At the DFT (r2SCAN) level, Y5Pd2Al4 (space group Pbam) shows a L* (CIELAB colour) of 78, an a* (CIELAB colour) of -1, a colour coordinate b* of 1 and a chroma (C*ab) of 2.

At the DFT (r2SCAN) level, Y2Ni3IrP4 (space group P-4m2) shows a L* (CIELAB colour) of 76, an a* (CIELAB colour) of -1, a colour coordinate b* of -1 and a chroma (C*ab) of 1.

According to DFT (r2SCAN), Sc4MgGa5 (space group P4/mmm) has a L* (CIELAB colour) of 81, an a* (CIELAB colour) of 2, a colour coordinate b* of 1 and a chroma (C*ab) of 2.

At the DFT (r2SCAN) level, Ga2Hf5N3 (space group R-3m) shows a L* (CIELAB colour) of 81, an a* (CIELAB colour) of -3, a colour coordinate b* of 2 and a chroma (C*ab) of 4.

At the DFT (r2SCAN) level, Ba4AgP (space group P4/mmm) shows a L* (CIELAB colour) of 56, an a* (CIELAB colour) of -1, a colour coordinate b* of -18 and a chroma (C*ab) of 18.

At the r²SCAN+rVV10 level, Ba2PtIn (space group Cm) shows a L* (CIELAB colour) of 74, an a* (CIELAB colour) of -2, a colour coordinate b* of 17 and a chroma (C*ab) of 17.

At the r²SCAN+rVV10 level, Hg2InSe (space group C2/m) shows a L* (CIELAB colour) of 73, an a* (CIELAB colour) of 0.00, a colour coordinate b* of 0.00 and a chroma (C*ab) of 0.00.

At the DFT (r2SCAN) level, LaY2Pd2Al7 (space group R-3m) shows a L* (CIELAB colour) of 78, an a* (CIELAB colour) of 0.00, a colour coordinate b* of 0.00 and a chroma (C*ab) of 0.00.